Calculated properties

We ran r2SCAN+D3(BJ) on the (111) L12 Rh₃Ta surface (8.9 Å film) and found that its calculated band-gap energy is 0.00 eV.
When S substituting for O (2-fold site) in In6TeO12 in R-3 (4.17% S) is calculated with r2SCAN, the unit-cell parameter a is 9.673 Å, the unit-cell parameter c is 9.129 Å, the d_avg (doped site to nearest atom) is 2.373 Å and the per-atom volume change ΔV/V_0 is 3.189 %.
When the (100) surface of NaLaTiO4 in P4/nmm (3.7 Å film) is calculated with HSE12s, the ionization potential (IP) is 6.74 eV.
When InTaO4 in Pnc2 is calculated with DSH, the calculated largest gap near E_F is 6.167 eV and the calculated energy of the lowest unoccupied state relative to the highest occupied state is 6.167 eV.
As measured, RuAsP (phase not stated) has an optical gap of 0.8 eV (298 K, approximate, sintered powder, diffuse reflectance). When RuAsP in P2/m is calculated with B3LYP (remark: doubtful: the k-points may have missed a band edge, or a crossing of bands), the calculated largest gap near E_F is 1.216 eV and the calculated energy of the lowest unoccupied state relative to the highest occupied state is 1.216 eV.
When lithium at the palladium position (Li_Pd) in PdZrSi in Pnma (1 in 8) is calculated with HSE06, the calculated energy of the lowest unoccupied state relative to the highest occupied state is 0.000 eV.
We ran r2SCAN on the (101) GaIn₄Ti₅ surface in P4/mmm (11.6 Å film) and found that its near-Fermi-level density of states (DOS, window half-width ≈ 0.2 eV) is 0.841 states/eV per atom.
We ran mBEEF on neutral interstitial nitrogen (Nᵢ) in GaY₄N₃ in P6₃/mmc (48-atom cell) and found that its near-Fermi-level density of states (DOS, window half-width ≈ 0.4 eV) is 0.236 states/eV per atom.
We ran HSE06 on Y₂P₂TeSe in P-1 and found that its calculated band-gap energy is 0.00 eV.
When Zn₂Mg₉Sr₃ in Immm is calculated with vdW-DF3-opt1, the near-Fermi-level density of states (DOS, window half-width ≈ 0.4 eV) is 0.605 states/eV per atom.
When Sn₂AuAgSb₂ in Pca2₁ is calculated with r2SCAN, the near-Fermi-level density of states (DOS, window half-width ≈ 0.4 eV) is 0.323 states/eV per atom.
When the (100) Zn₂NBr surface in Pna2₁ (9.3 Å film) is calculated with vdW-DF-cx, the ionization potential (IP) is 5.60 eV.
When ZrHf₂NaO₆ in Cm is calculated with GAM (remark: doubtful: it includes the strain energy of another functional's geometry), the enthalpy of mixing ΔH_mix from the Cm end members NaZr₃O₆ and NaHf₃O₆ is -15.21 meV per atom.
When a (100) film of LaAgAsF (about 8 Å thick (on the ordered crystal's own axes), with Br for the outermost F) is calculated with WC, the workfunction is 4.23 eV.
When ZrIr2Si in Cmcm is calculated with r2SCAN, the near-Fermi-level density of states (DOS, window half-width ≈ 0.2 eV) is 0.554 states/eV per atom.
When the (100) CuDyAs₂ surface in P4/nmm (3.9 Å film) is calculated with PBEsol, the magnetic moment is 1.14 Bohr magnetons per atom.